Computed values

formula, space group, system, theory, remark, result
the gas-phase oxidative addition Rh(EtCp) + HCl → RhH(EtCp)Cl, -, -, PW6B95-D3(BJ)//ωB97X-D3(BJ), the same calculation in ωB97M-V missed its lab check on transition metals' reaction enthalpies, enthalpy of reaction at 298 K -194.8 kJ mol⁻¹
CH3N(CH)NH2/Rh(111) adsorption system, -, -, r2SCAN+rVV10//rev-vdW-DF2, the same calculation in rev-vdW-DF2 missed its lab check; the slab's lower magnetic state isn't used, "ΔE_form with CH4, NH3 and H2 gases as the energy reference 2.57 eV"
a-GaZnO (Ga:Zn = 2:1), -, "Ga atom (neighbours O at 1.80, 1.81, 1.83 and 1.89 Å; nearest metal Zn at 3.00 Å; 4.66 Å from the defect) at an O vacancy holding one H (charge 0; as H on metal; the missing O was bonded to 3 Ga; nearest metals Ga at 1.6 Å, Ga at 2.1 Å, Ga at 2.1 Å, Zn at 3.4 Å and Ga at 3.5 Å)", HSE06 on r2SCAN geometries, a learned potential made the glass; this form is never the stable one in HSE06, Ns↑ − Ns↓ in the atom's PAW sphere 0.003 electrons; α minus β p-electron population in the atom's PAW sphere 0.005 electrons; l = 2 spin population in the atom's PAW augmentation sphere 0.001 electrons
gaseous SnOBr⁺, -, "singlet, rearranged, cation of: bromooxotin", ωB97X-D3(BJ), -, "harmonic vibrational wavenumber (mode 1 of 3, in increasing order) 156 1/cm; harmonic vibrational wavenumber (mode 2 of 3, in increasing order) 601 1/cm; harmonic vibrational wavenumber (mode 3 of 3, in increasing order) 654 1/cm"
CH3C(O)CCCH2(a) → CH3CCCCH2(a) + O(a) on the (110) face of CsCl-prototype RuSi terminated by both Ru and Si, -, -, r2SCAN+rVV10//rev-vdW-DF2, the same calculation in rev-vdW-DF2 missed its lab check, "intrinsic activation energy of the surface step, from the adsorbed reactant 1.17 eV"
gaseous H2O2, -, name: hydrogen peroxide, ωB97X-D3(BJ), -, "harmonic vibrational wavenumber (mode 1 of 6, in increasing order) 390 1/cm; harmonic vibrational wavenumber (mode 2 of 6, in increasing order) 1021 1/cm; harmonic vibrational wavenumber (mode 3 of 6, in increasing order) 1349 1/cm; harmonic vibrational wavenumber (mode 4 of 6, in increasing order) 1468 1/cm; harmonic vibrational wavenumber (mode 5 of 6, in increasing order) 3810 1/cm; harmonic vibrational wavenumber (mode 6 of 6, in increasing order) 3811 1/cm"
gallium nitride (GaN), -, "substitutional lithium on the gallium site (LiGa), charge 0, spin 1, about Cs symmetry, nucleus: Li with 4 N at 1.91 to 2.33 Å, part of the defect, 2.25 Å from the atom with the most spin", PBEsol on HSE06 geometries, -, contact hyperfine coupling to the lithium-7 nucleus -4.85 MHz; anisotropic ⁷Li hyperfine constant b (A∥ = a + 2b) -0.70 MHz; CQ(⁷Li) 0.31 MHz; local spin population from Voronoi analysis 0.038 electrons
AcBbA BcCaB → AcBbA CaAbC sliding pathway of bilayer α-In2Se3 with its four-coordinate sides face to face, -, "in-plane lattice strained -2% along both axes, site letters run upward, cations lowercase and anions uppercase", r2SCAN+rVV10, "not checked against measurements; a layer's own planes slip at some shifts, so it may keep its form only by symmetry", energy per unit length of a shear soliton (FK model) 0.637 eV/nm; formation energy of a tensile domain wall within the FK model 1.197 eV/nm; tensile DW width (FK model) 7.35 nm
clean TiN (100) facet, -, "reaction [C2H5O]* + HfCl4 → Cl* + [C2H5O]HfCl3 at a full inhibitor layer of ethanol (bound by EtOH → C2H5O* + ½ H2; 6.7 per nm²), less one molecule per cell,, lateral cell area: 1.78 nm²", optB88-vdW//r2SCAN+rVV10, "not checked against measurements; from a constrained structure, not a true saddle; the constraint may raise the top; the products lie above the transition state", saddle-point energy relative to the isolated reactants -0.20 eV
amorphous In-Ga-Zn oxide (In:Ga:Zn = 3:2:1), -, "O atom (bonded to 2 In and 1 Ga; to 3 In and 1 Ga without the defect; 3.09 Å from the defect) at interstitial H (charge -1; as a hydroxyl; nearest metals Zn at 2.6 Å, Ga at 2.6 Å, In at 2.8 Å, Ga at 2.9 Å and Zn at 3.3 Å)", HSE06 on r2SCAN geometries, "such values missed their lab check; a learned potential made the glass; metals trap two of the electrons, and in HSE06 such forms are almost never as stable as charge +1; includes a lasting rearrangement of the glass", oxygen-17 quadrupolar coupling C_Q 3.63 MHz
the reaction AlCl* → Al* + Cl* on Cu(111), -, -, RPBE//rev-vdW-DF2, this method puts whole depositions too far uphill, reaction energy with each species adsorbed separately 1.31 eV
gaseous AlMe(OH)2, -, -, PBE0-D3(BJ), -, distance from the central Al to the ligand C atom 1.938 Å; distance from the central Al to the ligand O atom 1.694 Å; IAO atomic charge at the Al center 1.40 e; net Bader charge on the Al center 2.44 e
ruthenium (Ru), "P6_3/mmc, No. 194", Zr_Ru at the (0001) I1 stacking fault, RPBE on r2SCAN geometries, not checked against measurements, segregation energy at the site closest to the fault plane (negative = bound) -0.361 eV
gaseous ZnBr2, -, name: zinc dibromide, PBE0-D3(BJ)//ωB97X-D3(BJ), not checked against measurements, IE_ad 10.53 eV; EA_vert 0.45 eV; adiabatic EA 1.25 eV; negative-ion vertical detachment energy 2.40 eV
gas-phase dissociative ionization e⁻ + WOCl4(OMe2) → WOCl3(OMe2)⁺ + Cl + 2 e⁻, -, -, PBE0-D3(BJ)//ωB97X-D3(BJ), not checked against measurements, thermochemical threshold Eth(0 K) 10.19 eV
Mo(110) + 14.3 Br/nm² (adsorbed on the bare surface), -, "removal of one surface atom as MoBr5(g), lateral cell area of 0.84 nm²", RPBE//r2SCAN+rVV10, "not checked against measurements; a rebuilt layer, which a real surface needn't reach; an upper bound", "energy of removal at the most favourable site found, using surface ligands where any are needed -2.93 eV"
(0001)-oriented β-Si3N4 with 6.0 NH2 and 6.0 NH surface species per nm², -, "band of the rock of NH2 bonded to Si (the lower in wavenumber of 2 such; 2 modes per cell) at the reacting site after the step N-H* + SiMe3(NMe2) → N-SiMe2(NMe2)* + CH4, lateral cell size 1.5 nm²", DFT (PBEsol), "not checked against measurements; the product may have lower forms; less sure, as it couples to atoms that were held; rough, from few k-points", "IIR per cell (in-plane, x + y) 64 km/mol"
cubic BAs, F-43m, "interstitial Ni, neutral, 1e20 defects/cm³", HSE06 (partly with r2SCAN force constants) + T-matrix and Boltzmann transport, the same calculation in r2SCAN missed its lab check, relative lowering of the 300 K lattice thermal conductivity 85 %; excess thermal resistivity at 300 K 3.6 m K/kW
gas-phase reaction ZnF → Zn + F, -, -, r2SCAN-D4//PBE0-D3(BJ), -, "bond dissociation enthalpy, ΔH_298 307.2 kJ mol⁻¹"
AlCl3 adsorbed on Ir(111), -, -, optB88-vdW//rev-vdW-DF2, the same calculation in rev-vdW-DF2 missed its lab check, "adsorption energy E_ads (negative = bound) -2.04 eV; E_f [reference phases: Al(s), HCl(g), H2(g)] -5.32 eV"
one Cu atom on free-standing monolayer 1H-WSe2 with one W vacancy, -, -, RPBE on r2SCAN+rVV10 geometries, the same calculation in r2SCAN+rVV10 missed its lab check, "Eb at the lowest-energy site, relative to the free atom (positive = bound) 3.62 eV; ETS (through-sheet penetration, free atom = 0) -3.48 eV; ΔE at the most stable site, relative to an adatom on the defect-free sheet -3.17 eV; energy difference between the penetration transition state and an adatom on the pristine sheet, positive if the transition state is higher -3.03 eV"
amorphous In-Ga-Zn-O (In:Ga:Zn = 1:2:1), -, "O atom (neighbours Ga at 1.92 Å (which has 5 O), Zn at 1.92 Å (4 O), Zn at 1.95 Å (4 O), In at 2.41 Å (6 O)), defect-free, melt-quenched sample 4, broadened by 1 eV, energy scale aligned to the experimental peak of ZnO", r2SCAN with a full core hole, not checked against measurements; a learned potential made the glass, X-ray absorption cross-section σ at O K-edge peak 1 of 3 0.99 Mb; peak absorption cross section at the oxygen K edge (2nd peak out of 3) 0.74 Mb; peak absorption cross section σ_peak at the oxygen K edge (3rd peak out of 3) 0.89 Mb
silicon carbodiimide nitride (Si2CN4), "Aea2, No. 41", "substitutional magnesium on the silicon site (MgSi), μi = μi(pure element) for every species", rev-vdW-DF2 with HSE06 band edges, not converged with the cell's size; not checked against measurements, formation energy for EF in the middle of the band gap 1.69 eV; most stable charge state with the Fermi level at midgap -2 e
the gas-phase dissociative ionization e⁻ + ScI2(OH) → ScI2⁺ + OH + 2 e⁻, -, -, ωB97M-V//ωB97X-D3(BJ), not checked against measurements, thermochemical threshold Eth(0 K) 12.52 eV
a-SiO2 with 4.1 OH/nm², -, "reaction O-H* + O-ZnMe* → (O)2Zn* + CH4 (later ligand exchange; following O-H* + ZnMe2 → O-ZnMe* + CH4; the grafted Zn is bonded to one O of the surface), 1.45 nm² slab cell", ωB97M-V//r2SCAN+rVV10 with a CCSD(T) cluster correction, not checked against measurements; may be largely strain; one patch of a glass that a learned potential made, "overall reaction energy, products separated 0.07 eV; reaction energy with products still adsorbed -0.12 eV; energy of desorption of the gaseous product 0.19 eV"
tungsten disilicide (WSi2), "I4/mmm, No. 139", "C11b-type, sheared along [110] on the (001) plane, remaining stresses relaxed to zero", DFT (r2SCAN), -, shear modulus G at small strain 221 GPa
gas-phase reaction SnH3(NHtBu) → SnH3(NH2) + Me2C=CH2, -, -, transition-state theory on CCSD(T)//PBE0-D3(BJ), not checked against measurements, lg(k∞/s⁻¹) at T = 200 °C -17.1; lg(k∞/s⁻¹) at T = 300 °C -11.7; lg(k∞/s⁻¹) at T = 400 °C -7.9
hydroxylated (0001) surface of α-Al2O3 at a bridging OH coverage of 15.3 nm⁻², -, "gain peak (mostly the O-H stretch of weakly hydrogen-bonded OH bonded to two Al) in the infrared difference spectrum (after less before, reacting groups only, field normal to the surface, 20 cm-1 line width) of the step O-H* + MoF6 → O-MoF5* + HF, lateral cell size 1.4 nm²", r2SCAN+rVV10, such values missed their lab check in r2SCAN+rVV10; the product may have lower forms, ν̃_harm 3793 1/cm
non-polar orthorhombic (Pbcn) HfO2, -, "clamped to the polar phase's (001) plane at +1% biaxial strain, in its own lowest orientation", r2SCAN+rVV10, -, Bader charge of Hf (average) 2.75 e; Bader charge of O (average) -1.37 e
gaseous [AlBr3]2, -, name: aluminium tribromide dimer, ωB97X-D3(BJ), -, ZPVE 0.232 eV; smallest harmonic wavenumber 9 1/cm; highest vibrational frequency in the harmonic approximation 527 1/cm
amorphous InGaZnO4 (a-InGaZnO4), -, "O atom (bonded to 1 Ga and 2 Zn; 3.92 Å from the defect) at an O vacancy (charge +2; the missing O was bonded to 1 In, 1 Ga and 2 Zn; nearest metals Zn at 1.9 Å, Ga at 2.1 Å, Zn at 2.5 Å, In at 3.0 Å and Ga at 3.1 Å)", DFT (r2SCAN), such values missed their lab check; a learned potential made the glass, oxygen-17 quadrupolar coupling C_Q 5.49 MHz; asymmetry parameter η of the electric field gradient tensor 0.07
"(100)-(2×1) Si0.5Ge0.5 with a single H on each dimer atom, after trading 3.3 H per nm² for Cl", -, "removal of one surface atom as GeCl4(g), lateral cell area of 1.23 nm²", HSE06//r2SCAN+rVV10, not checked against measurements; an upper bound; one random arrangement of the alloy, "energy of removal at the most favourable site found, using surface ligands where any are needed 7.61 eV"